{"compound": "a-In-Zn-O (cation ratio In:Zn = 1:5)", "system": "Zn atom (bonded to 4 O; 3.19 Å from the defect) at interstitial H (charge +1; as a hydroxyl; nearest metals Zn at 2.2 Å, Zn at 2.3 Å, Zn at 2.5 Å, Zn at 2.8 Å and Zn at 2.9 Å)", "method": "HSE06 on r²SCAN geometries", "remark": "such values missed their lab check; a learned potential made the glass; the sign means little, as η is near 1", "⁶⁷Zn quadrupole coupling constant (C_Q) [MHz]": -11.0}
{"compound": "amorphous Ga-Zn oxide (Ga:Zn = 1:1)", "system": "Zn atom (bonded to 4 O; to 3 O without the defect; 3.96 Å from the defect) at an O vacancy holding two H (charge +2; as one H on metal and a hydroxyl; the missing O was bonded to 2 Ga and 1 Zn; nearest metals Zn at 1.7 Å, Ga at 1.8 Å, Ga at 3.0 Å, Ga at 3.1 Å and Ga at 3.6 Å)", "method": "LAK on r²SCAN geometries", "remark": "such values missed their lab check; a learned potential made the glass; includes a lasting rearrangement of the glass", "⁶⁷Zn quadrupole coupling constant (C_Q) [MHz]": -29.2}
{"compound": "amorphous indium gallium zinc oxide with an atomic ratio of In:Ga:Zn = 2:3:1", "system": "Zn atom (bonded to 5 O; 2.01 Å from the defect) at an O vacancy (charge +2; the missing O was bonded to 2 In, 1 Ga and 1 Zn; nearest metals In at 2.0 Å, Zn at 2.0 Å, In at 2.4 Å, Ga at 2.6 Å and Ga at 3.6 Å)", "method": "LAK on r²SCAN geometries", "remark": "such values missed their lab check; a learned potential made the glass", "⁶⁷Zn quadrupole coupling constant (C_Q) [MHz]": -16.9}
{"compound": "amorphous In-Zn oxide (In:Zn = 5:1)", "system": "Zn atom (bonded to 4 O; 3.84 Å from the defect) at an O vacancy holding one H (charge -1; as H on metal; the missing O was bonded to 4 In; nearest metals In at 1.9 Å, In at 2.0 Å, In at 2.3 Å, In at 2.9 Å and Zn at 3.7 Å)", "method": "LAK on r²SCAN geometries", "remark": "such values missed their lab check; a learned potential made the glass; it may ionize in a larger cell; metals trap two of the electrons, and in HSE06 such forms are almost never as stable as charge +1", "⁶⁷Zn quadrupole coupling constant (C_Q) [MHz]": 24.1}
{"compound": "amorphous Ga-Zn oxide (Ga:Zn = 1:2)", "system": "Zn atom (neighbours O at 1.92, 1.92 and 2.05 Å; H at 1.63 Å; nearest metal Zn at 2.60 Å; 1.63 Å from the defect) at an O vacancy with one H 3.9 Å away (charge -1; as H on metal; the missing O was bonded to 4 Zn; the metals nearest to the vacant site are Zn at 1.6 Å, Zn at 1.8 Å, Zn at 1.9 Å, Zn at 2.1 Å and Zn at 2.9 Å)", "method": "DFT-r2SCAN", "remark": "such values missed their lab check; a learned potential made the glass; it may ionize in a larger cell; metals trap two of the electrons, and in HSE06 such forms are almost never as stable as charge +1", "⁶⁷Zn quadrupole coupling constant (C_Q) [MHz]": 31.9, "EFG asymmetry parameter η": 0.39}
{"compound": "amorphous indium gallium zinc oxide with an atomic ratio of In:Ga:Zn = 1:1:4", "system": "Zn atom (bonded to 4 O at 1.91 to 2.00 Å), quenched structure 5, no defects", "method": "r²SCAN with semicore states", "remark": "such values missed their lab check; a learned potential made the glass", "⁶⁷Zn quadrupole coupling constant (C_Q) [MHz]": 20.8}
{"compound": "amorphous In-Ga-Zn oxide (In:Ga:Zn = 3:2:1)", "system": "Zn atom (bonded to 4 O at 1.93 to 1.98 Å), defect-free, quenched sample 6", "method": "LAK on r²SCAN geometries", "remark": "such values missed their lab check; a learned potential made the glass", "⁶⁷Zn quadrupole coupling constant (C_Q) [MHz]": -13.6}
{"compound": "amorphous In-Zn oxide (In:Zn = 1:2)", "system": "Zn atom (neighbours O at 1.93, 1.94 and 1.95 Å; H at 1.65 Å; nearest metal In at 2.91 Å; 1.65 Å from the defect) at an O vacancy holding two H (charge +2; as one H on metal and a hydroxyl; the missing O was bonded to 2 In and 1 Zn; nearest metals Zn at 1.9 Å, In at 2.0 Å, In at 2.0 Å, In at 3.2 Å and Zn at 3.9 Å)", "method": "LAK on r²SCAN geometries", "remark": "such values missed their lab check; a learned potential made the glass", "⁶⁷Zn quadrupole coupling constant (C_Q) [MHz]": 10.3, "EFG asymmetry parameter η": 0.48}
{"compound": "a-In-Zn-O (cation ratio In:Zn = 2:1)", "system": "Zn atom (neighbours O at 1.83, 1.84 and 1.93 Å; nearest metal Zn at 3.13 Å; 2.41 Å from the defect) at an O vacancy (charge +2; the missing O was bonded to 1 In and 3 Zn; nearest metals Zn at 1.9 Å, Zn at 2.3 Å, Zn at 2.4 Å, In at 2.5 Å and In at 3.3 Å)", "method": "HSE06 on r²SCAN geometries", "remark": "such values missed their lab check; a learned potential made the glass", "⁶⁷Zn quadrupole coupling constant (C_Q) [MHz]": 60.6, "EFG asymmetry parameter η": 0.43}
{"compound": "a-Ga-Zn-O (cation ratio Ga:Zn = 1:5)", "system": "Zn atom (bonded to 4 O at 1.95 to 2.00 Å), quenched structure 7, no defects", "method": "LAK on r²SCAN geometries", "remark": "such values missed their lab check; a learned potential made the glass", "⁶⁷Zn quadrupole coupling constant (C_Q) [MHz]": -16.1}
{"compound": "amorphous indium gallium zinc oxide with an atomic ratio of In:Ga:Zn = 1:4:1", "system": "Zn atom (bonded to 4 O; 2.85 Å from the defect) at interstitial H (charge -1; as a hydroxyl; nearest metals Ga at 2.5 Å, Ga at 2.7 Å, In at 2.7 Å, In at 2.7 Å and Zn at 2.8 Å)", "method": "LAK on r²SCAN geometries", "remark": "such values missed their lab check; a learned potential made the glass; metals trap two of the electrons, and in HSE06 such forms are almost never as stable as charge +1; includes a lasting rearrangement of the glass", "⁶⁷Zn quadrupole coupling constant (C_Q) [MHz]": 27.5}
{"compound": "amorphous indium gallium zinc oxide with an atomic ratio of In:Ga:Zn = 5:1:6", "system": "Zn atom (bonded to 4 O; 2.90 Å from the defect) at interstitial H (charge -1; as a hydroxyl; nearest metals Zn at 2.3 Å, Zn at 2.4 Å, Zn at 2.5 Å, In at 2.5 Å and Zn at 2.8 Å)", "method": "LAK on r²SCAN geometries", "remark": "such values missed their lab check; a learned potential made the glass; it may ionize in a larger cell; metals trap two of the electrons, and in HSE06 such forms are almost never as stable as charge +1", "⁶⁷Zn quadrupole coupling constant (C_Q) [MHz]": 29.1}
{"compound": "amorphous indium gallium zinc oxide with an atomic ratio of In:Ga:Zn = 2:1:3", "system": "Zn atom (bonded to 4 O; 3.65 Å from the defect) at an O vacancy (charge +2; the missing O was bonded to 1 In, 1 Ga and 2 Zn; nearest metals Zn at 2.2 Å, Ga at 2.3 Å, Zn at 2.4 Å, In at 2.6 Å and Zn at 3.4 Å)", "method": "DFT-r2SCAN", "remark": "such values missed their lab check; a learned potential made the glass", "⁶⁷Zn quadrupole coupling constant (C_Q) [MHz]": 34.9, "EFG asymmetry parameter η": 0.19}
{"compound": "a-Ga-Zn-O (cation ratio Ga:Zn = 2:1)", "system": "Zn atom (bonded to 4 O; 3.79 Å from the defect) at an O vacancy (charge +2; the missing O was bonded to 2 Ga and 1 Zn; nearest metals Ga at 1.9 Å, Ga at 2.0 Å, Zn at 2.0 Å, Zn at 3.2 Å and Ga at 3.3 Å)", "method": "HSE06 on r²SCAN geometries", "remark": "such values missed their lab check; a learned potential made the glass; includes a lasting rearrangement of the glass", "⁶⁷Zn quadrupole coupling constant (C_Q) [MHz]": -18.3}
{"compound": "amorphous indium gallium zinc oxide with an atomic ratio of In:Ga:Zn = 1:3:6", "system": "Zn atom (bonded to 4 O; 2.71 Å from the defect) at an O vacancy holding one H (charge +1; as H on metal; the missing O was bonded to 1 Ga and 3 Zn; nearest metals Zn at 1.7 Å, Zn at 2.1 Å, Ga at 2.7 Å, Zn at 2.7 Å and Ga at 3.5 Å)", "method": "HSE06 on r²SCAN geometries", "remark": "such values missed their lab check; a learned potential made the glass; the sign means little, as η is near 1", "⁶⁷Zn quadrupole coupling constant (C_Q) [MHz]": -32.2}
{"compound": "a-Ga-Zn-O (cation ratio Ga:Zn = 5:1)", "system": "Zn atom (bonded to 5 O at 1.97 to 2.23 Å), quenched structure 3, no defects", "method": "r²SCAN with semicore states", "remark": "such values missed their lab check; a learned potential made the glass", "⁶⁷Zn quadrupole coupling constant (C_Q) [MHz]": -11.9}
{"compound": "amorphous In-Ga-Zn oxide (In:Ga:Zn = 2:1:2)", "system": "Zn atom (neighbours O at 1.94, 1.98, 2.04 and 2.18 Å; nearest metal In at 3.04 Å; 2.11 Å from the defect) at an O vacancy (charge +2; the missing O was bonded to 2 In, 1 Ga and 1 Zn; nearest metals Ga at 1.6 Å, Zn at 2.1 Å, In at 2.6 Å, In at 2.8 Å and Zn at 3.4 Å)", "method": "LAK on r²SCAN geometries", "remark": "such values missed their lab check; a learned potential made the glass; the sign means little, as η is near 1", "⁶⁷Zn quadrupole coupling constant (C_Q) [MHz]": -18.2, "EFG asymmetry parameter η": 0.98}
{"compound": "a-In-Zn-O (cation ratio In:Zn = 1:1)", "system": "Zn atom (neighbours O at 1.98, 1.99 and 2.01 Å; H at 1.61 Å; nearest metal Zn at 2.92 Å; 1.61 Å from the defect) at interstitial H (charge -1; as H on metal; nearest metals Zn at 1.6 Å, In at 2.0 Å, In at 2.7 Å, Zn at 2.7 Å and Zn at 2.8 Å)", "method": "LAK on r²SCAN geometries", "remark": "such values missed their lab check; a learned potential made the glass; usually not the lowest form at this charge; includes a lasting rearrangement of the glass", "⁶⁷Zn quadrupole coupling constant (C_Q) [MHz]": -13.5, "EFG asymmetry parameter η": 0.71}
{"compound": "amorphous indium gallium zinc oxide with an atomic ratio of In:Ga:Zn = 1:1:2", "system": "Zn atom (bonded to 4 O; 3.19 Å from the defect) at interstitial H (charge -1; as H on metal; nearest metals Ga at 1.7 Å, In at 1.9 Å, Zn at 2.8 Å, Zn at 2.9 Å and Zn at 3.2 Å)", "method": "LAK on r²SCAN geometries", "remark": "such values missed their lab check; a learned potential made the glass; usually not the lowest form at this charge", "⁶⁷Zn quadrupole coupling constant (C_Q) [MHz]": -29.9}
{"compound": "amorphous InGaZnO4 cooled from the melt at 270 K/ps", "system": "Zn atom (bonded to 4 O; 3.91 Å from the defect) at an O vacancy holding one H (charge -1; as H on metal; the missing O was bonded to 1 In, 1 Ga and 2 Zn; nearest metals Ga at 1.7 Å, Zn at 1.9 Å, In at 2.1 Å, Zn at 2.2 Å and Zn at 3.4 Å)", "method": "HSE06 on r²SCAN geometries", "remark": "such values missed their lab check; a learned potential made the glass; metals trap two of the electrons, and in HSE06 such forms are almost never as stable as charge +1; the sign means little, as η is near 1", "⁶⁷Zn quadrupole coupling constant (C_Q) [MHz]": -24.9}
{"compound": "a-In-Zn-O (cation ratio In:Zn = 1:3)", "system": "Zn atom (bonded to 4 O at 1.95 to 2.02 Å), quenched structure 6, no defects", "method": "r²SCAN with semicore states", "remark": "such values missed their lab check; a learned potential made the glass", "⁶⁷Zn quadrupole coupling constant (C_Q) [MHz]": 15.2}
{"compound": "amorphous indium gallium zinc oxide with an atomic ratio of In:Ga:Zn = 4:2:3", "system": "Zn atom (bonded to 3 O and 1 H; to 4 O without the defect; 2.13 Å from the defect) at an O vacancy with one H 2.7 Å away (charge -1; as H on metal; the missing O was bonded to 1 In, 1 Ga and 1 Zn; the metals nearest to the vacant site are Zn at 1.8 Å, In at 1.8 Å, In at 2.8 Å, In at 2.9 Å and Ga at 3.1 Å)", "method": "LAK on r²SCAN geometries", "remark": "such values missed their lab check; a learned potential made the glass; metals trap two of the electrons, and in HSE06 such forms are almost never as stable as charge +1", "⁶⁷Zn quadrupole coupling constant (C_Q) [MHz]": -46.6}
{"compound": "amorphous indium gallium zinc oxide with an atomic ratio of In:Ga:Zn = 3:1:1", "system": "Zn atom (bonded to 3 O; to 4 O without the defect; 3.52 Å from the defect) at an O vacancy (charge +2; the missing O was bonded to 2 In and 1 Ga; nearest metals Ga at 1.8 Å, In at 2.0 Å, In at 2.5 Å, In at 3.4 Å and Zn at 3.5 Å)", "method": "DFT-r2SCAN", "remark": "such values missed their lab check; a learned potential made the glass; includes a lasting rearrangement of the glass", "⁶⁷Zn quadrupole coupling constant (C_Q) [MHz]": 47.1, "EFG asymmetry parameter η": 0.27}
{"compound": "amorphous indium gallium zinc oxide with an atomic ratio of In:Ga:Zn = 1:3:2", "system": "Zn atom (bonded to 4 O; 3.16 Å from the defect) at interstitial H (charge +1; as a hydroxyl; nearest metals Ga at 2.3 Å, Zn at 2.4 Å, Zn at 2.5 Å, Zn at 2.7 Å and Ga at 2.9 Å)", "method": "DFT-r2SCAN", "remark": "such values missed their lab check; a learned potential made the glass; includes a lasting rearrangement of the glass", "⁶⁷Zn quadrupole coupling constant (C_Q) [MHz]": 26.6, "EFG asymmetry parameter η": 0.56}